{"compound": "MnIrBr6", "space_group": "R-3", "method": "PET-OMat-S (machine-learned potential)", "E_f [eV/atom]": -0.53}
{"compound": "MgGa2GeN4", "space_group": "I-42m", "method": "TM", "electron effective mass [m_0]": 0.19}
{"compound": "LaLuFe2O6", "space_group": "R32", "method": "PBEsol+DMFT", "largest screened d-shell local moment in the paramagnetic phase [μB]": 4.643, "maximum short-time (τ = 0) d-shell moment [μB]": 4.675}
{"compound": "ordered ScW0.5Mo0.5", "space_group": "P4mm", "method": "DFT-PBEsol", "theoretical band-gap energy [eV]": 0.00}
{"compound": "Mg2GeO4", "space_group": "Fddd", "measured": "Mg2GeO4 (olivine structure, Pnma): longitudinal speed of sound 7.31 km/s (polycrystal, bulk density 4.038 g/cm3), transverse speed of sound 4.16 km/s (polycrystal, bulk density 4.038 g/cm3); Mg2GeO4 (spinel, Fd-3m): shear modulus 110 GPa (single crystal, 298 K)", "method": "PET-OMat-S (machine-learned potential)", "Voigt–Reuss–Hill shear modulus [GPa]": 52.72, "VRH Young's modulus [GPa]": 135.7, "Poisson's ratio (Hill)": 0.287, "longitudinal acoustic velocity (polycrystalline average) [km/s]": 6.794, "polycrystalline shear wave velocity [km/s]": 3.716, "Debye temperature from elastic wave velocities [K]": 546.4}
{"compound": "TiNbMoAl", "space_group": "P4mm", "method": "SevenNet-0 (machine-learned potential)", "volume per atom [Å3/atom]": 16.5}
{"compound": "Cu3Al", "space_group": "I4/mmm", "method": "DFT-r2SCAN", "bulk modulus B_0 [GPa]": 150}
{"compound": "ordered W0.5Mo0.5Si2", "space_group": "P4/mmm", "method": "DFT-r2SCAN", "unit cell dimension a [angstrom]": 3.207, "cell length c [angstrom]": 7.810, "crystallographic density D_x [g/cm3]": 8.105, "average nearest-neighbour interatomic distance [angstrom]": 2.586, "average distance d_avg from Si to the 10 nearest atoms [angstrom]": 2.614}
{"compound": "Li2TlGaTe4", "space_group": "I-4", "method": "SOGGA", "theoretical direct gap E_g,dir [eV]": 1.030}
{"compound": "TmBi2S4Br", "space_group": "P4/mmm", "method": "DFT-PBEsol", "volume per atom [Å3/atom]": 25.2}
{"compound": "Zr2NbNi2", "space_group": "Immm", "method": "DFT-PBEsol", "E_f [eV/atom]": -0.24}
{"compound": "Al2GeTe", "space_group": "I-42d", "method": "rVV10", "theoretical band-gap energy [eV]": 1.07}
{"compound": "CaCuGeSi2", "space_group": "I4mm", "method": "PET-OMat-S (machine-learned potential)", "Voigt–Reuss–Hill shear modulus [GPa]": 19.70, "VRH Young's modulus [GPa]": 54.28, "C11 [GPa]": 83.50, "C12 [GPa]": 76.68, "C13 [GPa]": 52.57, "C33 [GPa]": 140.8}
{"compound": "Na2Pt3Se4", "space_group": "Fmmm", "method": "DFT-HSE06", "crystallographic density D_x [g/cm3]": 7.359, "average nearest-neighbour interatomic distance [angstrom]": 2.628, "unit cell dimension a [angstrom]": 6.090, "lattice parameter b [angstrom]": 11.87, "cell length c [angstrom]": 11.83, "⟨d_NN⟩ (Na site, 15-fold coordination) [angstrom]": 3.596}
{"compound": "ordered Mo0.5W0.5Rh2Cu", "space_group": "Cmmm", "method": "DFT-PBEsol", "remark": "doubtful: it relaxed to a cell whose proportions differ from the given one's by over 8%", "density of states within about 0.4 eV of the Fermi energy [states/eV per atom]": 0.565, "Voigt–Reuss–Hill shear modulus [GPa]": 114.5, "VRH Young's modulus [GPa]": 302.1, "highest Γ-point phonon frequency of the simulation cell [cm-1]": 257.5, "mixing energy relative to WRh2Cu and MoRh2Cu in the I4/mmm structure [meV per atom]": -0.187, "Poisson's ratio (Hill)": 0.320}
{"compound": "Fe2Pd4CuPt", "space_group": "Cmmm", "system": "under an applied pressure of 4 GPa", "method": "AM05", "magnetization M [μB per atom]": 0.95}